[r²SCAN+U] CoF₆LiNa₂ (I4/m): effective hole mass parallel to the ab plane = 4.5 mₑ, m_h* (∥ c) = 28 mₑ
[r²SCAN] ordered K₀.₅Li₀.₅NH₂SO₃ (P2₁): hole effective mass at 20° from the a axis = 11 mₑ, hole eff. mass (b direction) = 16 mₑ, m* of holes at 20° from the normal to (001) = 26 mₑ